Simulation summary

Q: What does DD-PBE0 give for CaGeSeO₆ [P312]?
A: The calculated band gap is 5.8 eV.

Task: estimate the hybrid DFT (HSE06) result for Co3Fe2Pt [P3m1].
Answer: calculated band gap 0.0 eV

Task: estimate the DFT (r2SCAN) result for Rb₃TaSeTe₃ [Cmc2₁] (Cm configuration, 40% heteroatomic pairs).
Answer: calculated band gap 1.9 eV

Task: estimate the RS-DDH result for Ge2S3H2 [R-3] (at 1.5 GPa).
Answer: calculated band gap 3.8 eV

Task: estimate the DFT (r2SCAN) result for In₃Al₂GaN₅P [Cm].
Answer: calculated band gap 0.0 eV

Q: What does HSEsol give for ordered WTe₁.₇₅S₀.₂₅ [Pm]?
A: The calculated band gap is 0.0 eV.

Task: estimate the HLE17 result for TaCo [P4/mmm] (remark: not the ground state).
Answer: calculated band gap 0.0 eV

Q: What does MS2 give for Cs2Rb2KCuSb2 [R-3m]?
A: The calculated band gap is 1.2 eV.

Q: What does DFT-LDA give for TiMn₂B₄ [Immm]?
A: The calculated band gap is 0.0 eV.

Task: estimate the PBE0-1/3 result for H₄CdO₂F₂ [C2/m] (fixed H₄NiO₂F₂ cell).
Answer: calculated band gap 7.7 eV

Task: estimate the HSE06@PBE result for AgCdCO3H [P-6m2].
Answer: calculated band gap 3.0 eV

Q: What does DFT-LDA give for ordered Hf₀.₇₅Zr₀.₂₅S₁.₂₅Se₀.₇₅ [P3m1] (remark: doubtful: the gap is so narrow that the bands may be crossed or inverted)?
A: The calculated band gap is 0.1 eV.

Q: What does r2SCAN+rVV10 give for KCoF₃ [P4/mmm]?
A: The calculated band gap is 0.0 eV.

Q: What does hybrid DFT (HSE06) give for AgCdSbS₄ [C2] (chemically ordered, I4̄)?
A: The calculated band gap is 2.4 eV.

Q: What does HSEsol give for Hf5CrN6 [C2/m] (remark: not the ground state)?
A: The calculated band gap is 0.0 eV.

Q: What does r2SCAN+D3(BJ) give for C₆H₅ClN₂ [P1̄]?
A: The calculated band gap is 2.6 eV.

Q: What does HSEsol give for ScCr2Ge2 [I4/mmm] (-1% biaxial strain in the (001) plane)?
A: The calculated band gap is 0.0 eV.

Q: What does hybrid DFT (HSE06) give for ordered Hg₀.₂₅Cd₀.₇₅S₀.₈₇₅Se₀.₁₂₅ [P3m1] (biaxially strained by +2% in the (112̄0) plane)?
A: The calculated band gap is 1.1 eV.

Task: estimate the AM05 result for ordered Sc₀.₄In₀.₄Ga₀.₂N [R3m].
Answer: calculated band gap 0.9 eV

Task: estimate the B3PW91 result for Bi2GeO5 [Cmc21].
Answer: calculated band gap 4.0 eV
In the lab, Bi2GeO5 (orthorhombic, Cmc21) shows an optical gap of 3.35 eV (powder, nanostructure, from absorption edge near 370 nm, nanosheet microflowers, UV-vis diffuse reflectance).

Task: estimate the optB88-vdW result for ZrV₂SiC₄ [P3m1].
Answer: calculated band gap 0.0 eV

Task: estimate the rSCAN result for ordered Mg₀.₅Hg₀.₅Te [Pmn2₁] (ε_[010] = +1.5%, uniaxial).
Answer: calculated band gap 0.9 eV

Task: estimate the DD-r2SCANH result for ordered Hf₀.₅Zr₀.₂₅Ti₀.₂₅O₂ [C2/m] (biaxially strained by +1.5% in the (001) plane).
Answer: calculated band gap 4.5 eV

Task: estimate the BEEF-vdW result for KHCl₂ [P2₁/m].
Answer: calculated band gap 5.0 eV

Task: estimate the LAK result for Ba₄Hf₃O₁₀ [I4/mmm] (ε_[001] = -2%, uniaxial).
Answer: calculated band gap 4.3 eV

Task: estimate the hybrid DFT (HSE06) result for Ge2SeS3 [Pmc21] (remark: doubtful).
Answer: calculated band gap 0.3 eV

Q: What does hybrid DFT (HSE06) give for HfPd₂In [P4/mmm] (ε_[100] = +1.5%, uniaxial)?
A: The calculated band gap is 0.0 eV.
As measured, unstrained HfPd2In (Heusler, Fm-3m) has a band gap of 0 eV (a metal, no gap).

Q: What does PBEsol+D3 give for Cu2Al3 [P-3m1] (-1.6% biaxial strain in the (10-10) plane)?
A: The calculated band gap is 0.0 eV.

Q: What does DFT (r2SCAN) give for Ti₂ZnGa₃ [Cmmm] (ε_[100] = -1.5%, uniaxial)?
A: The calculated band gap is 0.0 eV.

Task: estimate the HSE06+D3(BJ) result for NiSe₂ [P3̄m1].
Answer: calculated band gap 0.0 eV

Q: What does WC give for NaCaLuF₆ [P3]?
A: The calculated band gap is 7.4 eV.

Q: What does hybrid DFT (HSE06) give for NiAgCuAl [Pmmm] (biaxially strained by +3% in the (001) plane)?
A: The calculated band gap is 0.0 eV.